Tl8NpSe6 (R-3) by r²SCAN+rVV10 -> E_above_hull 24 meV atom⁻¹, cohesive energy E_c 3.34 eV atom⁻¹, ρ 8.25 g/cm³, formation enthalpy with spin-orbit coupling -0.613 eV atom⁻¹